Crystal  System  Method  Result
bare NiAl(110)  C atom (bonded to 3 H and C) of intact adsorbed EtSH, coverage 1.08 per nm²  r²SCAN+rVV10  d(C–H) 1.09 Å; length of the C–C bond 1.51 Å; perpendicular height above the outermost heavy atom of the adsorbate-free substrate 4.7 Å
clean TiN(100)  C atom (bonded to H, O and 2 C) of intact adsorbed iPrOH, 0.86 nm⁻² coverage  r²SCAN+rVV10  d(C–H) 1.10 Å; d(C–O) 1.45 Å; length of the C–C bond 1.51 Å; perpendicular height above the outermost heavy atom of the adsorbate-free substrate 3.1 Å